DFT results

With PBEsol, we obtain for Si: silicon with 1 As and 1 C added, and 3 Si removed, structure f17f98 an energy relative to the starting structure of 0.15 eV.